Simulation summary

r2SCAN ΔSCF on r2SCAN+rVV10 geometries run on HfO₂(1̄11) (monoclinic, clean surface), surface Hf atom (bonded to 6 O, and to O of the adsorbate; 0.8 Å below the adsorbate-free surface's top heavy atom) beside adsorbed atomic O, coverage 0.76 per nm² (remark: its lab check passed, but had no case like this; its calibration, in a metal, may not carry over; less sure for a transition metal in a compound) finished: Hf 4f7/2 core ionization energy (relative to the vacuum level of the surface with no adsorbate, calibrated using one experimental peak) = 21.48 eV